First-principles data

K2NiI2Br2 (Fmmm)
functional: r2SCAN+U+rVV10
Ni-projected spin moment magnitude from a calculation with spin-orbit coupling: 1.61 Bohr magnetons

Fe3RhPt2 (P4/mmm)
functional: r²SCAN
electric field gradient (EFG) Vzz at platinum nuclei: 4.38 ×10²¹ V/m²
asymmetry parameter of the electric field gradient at Pt: 0.00